Computed values

Formula  Space group  System  Method  Thermodynamic critical field at 0 K [mT]
Hf2Nb3Cu2  I4/mmm  spin-orbit: if heavy  derived from Eliashberg theory (on r2SCAN's linear response, with PBEsol's spin-orbit correction)  101